{"compound": "(010)-oriented SnGeO4 surface", "space_group": "No. 65", "system": "film 9.8 angstroms in thickness", "method": "PBE0@PBE", "computed electronic band gap [eV]": 3.16}
{"compound": "NiSi", "system": "film with its surfaces parallel to the (001) planes, roughly 8 angstroms thick", "method": "PBE", "unit cell dimension a [Å]": 3.387, "lattice constant b [Å]": 5.146, "mean nearest-neighbour distance [Å]": 2.280, "distance between the outermost atomic planes [Å]": 7.008}
{"compound": "Sc4AlInN6", "space_group": "No. 12", "method": "PBE", "conduction-band effective mass [mₑ]": 0.47}
{"compound": "epsilon-InSe", "system": "neutral indium-on-selenium antisite (In_Se) (site 1 of 2), -2% biaxial (0001) strain, 32-atom supercell, In-rich conditions", "method": "PBE+D4", "remark": "doubtful: it includes the strain energy of another functional's geometry", "defect formation energy [eV]": 1.51}
{"compound": "(11-20)-oriented Na3LiS4 surface", "space_group": "No. 187", "system": "film 4.3 angstroms in thickness", "method": "PET-OMAD-S (machine-learned potential)", "surface energy σ [J/m2]": 0.36}
{"compound": "(100)-oriented Ni2GaAs surface", "space_group": "No. 31", "system": "film 6.9 angstroms in thickness", "method": "PBE", "DOS near EF (about ±0.2 eV) [states/eV per atom]": 0.508}
{"compound": "NbSSe", "space_group": "R3m", "system": "sheet, 1 layer", "method": "r²SCAN+rVV10", "energy of cleavage [J/m2]": 0.38}
{"compound": "TaWMo2Se8", "space_group": "No. 25", "system": "neutral selenium-site vacancy (V_Se) (next to 2 Mo and 1 Ta), 24-atom host supercell", "method": "PBE+D3(BJ)", "DOS near EF (about ±0.4 eV) [states/eV per atom]": 0.233}
{"compound": "La4Mn2FeCoSn4", "space_group": "I-42m", "method": "MACE-MPA-0 (machine-learned potential)", "cell volume per atom [A^3/atom]": 25.5}
{"compound": "calcite-type ScBO3", "method": "B3LYP", "computed electronic band gap [eV]": 6.39}
{"compound": "(010)-oriented MgSb2 surface", "space_group": "No. 11", "system": "film 8.1 angstroms in thickness", "method": "PET-MAD-S 1.6 (machine-learned potential)", "surface energy σ [J/m2]": 0.15}
{"compound": "Sc3AlN4", "space_group": "No. 166", "method": "PBE", "remark": "doubtful: the gap is so narrow that the bands may be inverted", "directionally averaged hole effective mass (harmonic mean) [mₑ]": 0.409}